orthorhombic Ir<sub>2</sub>CuPd in F222, orthorhombic by mBEEF (remark: doubtful) → alloy formation enthalpy from the I41/amd parent compounds IrCu and IrPd -36.26 meV atom⁻¹